{"formula": "In2Ga2SSe3", "sg": "R3m", "case": "biaxial ε∥ = -0.8%, (0001) plane", "xc": "PBE+D3(BJ)", "energy difference ΔE with respect to the unstrained lattice [meV atom⁻¹]": 1.063, "average in-plane stress (tensile positive) [GPa]": -0.757}
{"formula": "PdNi3", "sg": "Cmmm", "case": "-0.5% strain applied along the [001] axis", "xc": "MACE-MPA-0 (machine-learned potential)", "energy difference ΔE with respect to the unstrained lattice [meV atom⁻¹]": 0.217, "σ_uniaxial (tensile > 0) [GPa]": -1.150}
{"formula": "HfTa4NbC6", "sg": "P3m1", "case": "uniaxial strain ∥ [11-20]: +2.4%, transverse dimensions constant", "xc": "PET-OMat-S (machine-learned potential)", "energy difference ΔE with respect to the unstrained lattice [meV atom⁻¹]": 10.15, "σ_uniaxial (tensile > 0) [GPa]": 11.59}
{"formula": "Ti4TaW3C4", "sg": "Cm", "case": "biaxial ε∥ = +2%, (001) plane", "xc": "PET-MAD-S 1.6 (machine-learned potential)", "energy difference ΔE with respect to the unstrained lattice [meV atom⁻¹]": 12.33, "average in-plane stress (tensile positive) [GPa]": 7.590}
{"formula": "Ti2CN", "sg": "P-3m1", "case": "uniaxial strain ∥ [0001]: +2.25%, transverse dimensions constant", "xc": "GFN1-xTB (tight binding)", "energy difference ΔE with respect to the unstrained lattice [meV atom⁻¹]": 7.455, "σ_uniaxial (tensile > 0) [GPa]": 9.653}
{"formula": "14H-SiC", "sg": "P3m1", "case": "-1.5% biaxial strain in the (10-10) plane", "xc": "GFN1-xTB (tight binding)", "energy difference ΔE with respect to the unstrained lattice [meV atom⁻¹]": 7.368, "average in-plane stress (tensile positive) [GPa]": -7.077}
{"formula": "ordered Ge0.5Si0.5O2", "sg": "Cmmm", "case": "+3% (001) biaxial strain, out-of-plane dimension fixed", "xc": "DFT (LDA)", "energy difference ΔE with respect to the unstrained lattice [meV atom⁻¹]": 24.84, "average in-plane stress (tensile positive) [GPa]": 14.34}
{"formula": "rubidium hexaiodoplatinate(IV) (Rb2PtI6)", "sg": "Fm-3m", "case": "biaxial ε∥ = +3%, (001) plane", "xc": "DFT-r2SCAN", "energy difference ΔE with respect to the unstrained lattice [meV atom⁻¹]": 2.816, "average in-plane stress (tensile positive) [GPa]": 0.328}
{"formula": "wurtzite cadmium monosulfide", "case": "+2.4% strain applied along the [0001] axis", "xc": "DFT-PBEsol", "energy difference ΔE with respect to the unstrained lattice [meV atom⁻¹]": 2.962, "σ_uniaxial (tensile > 0) [GPa]": 1.654}
{"formula": "Al4TiC4", "sg": "P-3m1", "case": "+2% strain applied along the [1-100] axis", "xc": "PET-OMat-S (machine-learned potential)", "energy difference ΔE with respect to the unstrained lattice [meV atom⁻¹]": 3.910, "σ_uniaxial (tensile > 0) [GPa]": 5.496}
{"formula": "CdCl2", "case": "sheet, -1% biaxial strain in its plane", "xc": "DFT-PBEsol", "energy difference ΔE with respect to the unstrained lattice [meV atom⁻¹]": 1.086, "mean in-plane 2D stress (positive = tensile) [N/m]": -0.422}
{"formula": "CdZn2SSe2", "sg": "Cm", "case": "-0.5% strain applied along the [100] axis", "xc": "DFT-PBE", "energy difference ΔE with respect to the unstrained lattice [meV atom⁻¹]": 0.175, "σ_uniaxial (tensile > 0) [GPa]": -0.399}